- the aqueous oxidation of the Si-Si bond of SiF-Si at a corner of a ten-atom cage cut from silicon and capped with H, as on a (111) face (a cluster model of silicon) by H2O2 with HF, 3 further explicit waters, etchant at 1 mol/L, its parts already together, multistep oxidation: r2SCAN-D4/SMD//B3LYP-D4 (remark: this method missed its lab check) relative Gibbs energy of the pre-reactive complex (25 °C, separated reactants as zero) 23.6 kJ/mol, ΔG at 25 °C from the separated reactants to the first transition state (Si–O bond formation with hydrogen transfer) 63.6 kJ/mol, free energy of the second transition state (Si–O bond forming, Si–Si and O–O bonds breaking, hydrogen transfer) with respect to the isolated reactants at 25 °C 46.4 kJ/mol, G(product complex) − G(separated reactants) at 25 °C -469.3 kJ/mol
- intermediate in the aqueous oxidation of the Si-H bond of SiH2(CH3)-H (a cluster model of hydrogen-rich SiC or SiCO) by HO2⁻, 3 further explicit waters, etchant at 1 mol/L, multistep oxidation; at this point: adduct: ωB97M-V/SMD//B3LYP-D4 Wiberg index of the scissile Si–H bond to the leaving group 0.82, IAO charge on the central Si atom 0.83 e, partial charge on the leaving hydrogen from intrinsic atomic orbital analysis -0.28 e, Wiberg index of the Si–O bond just formed 0.25
- bare Ni(111), O atom (in ClMoO2; bonded to Mo, and to 2 Ni of the surface) of reacted MoO2Cl2 (split into ClMoO2 (on Ni) and Cl (on Ni)), coverage 1.20 per nm²: r2SCAN ΔSCF on r2SCAN+rVV10 geometries (remark: its lab check passed, but had no case like this; other products may be lower) O 1s BE (vs. E_F, one-point calibration to experiment) 530.26 eV
- TiCl4 + PH3 → Ti(PH2)Cl3 + HCl (gas-phase protonolysis): transition-state theory with Eckart tunneling on ωB97M-V//ωB97X-D3(BJ) (remark: this method missed its lab check on rates) common logarithm of the high-pressure limiting rate coefficient in cm³ molecule⁻¹ s⁻¹ at 100 °C -34.8, common logarithm of the high-pressure limiting rate coefficient in cm³ molecule⁻¹ s⁻¹ at 200 °C -30.1, common logarithm of the high-pressure limiting rate coefficient in cm³ molecule⁻¹ s⁻¹ at 300 °C -27.0, common logarithm of the high-pressure limiting rate coefficient in cm³ molecule⁻¹ s⁻¹ at 400 °C -24.7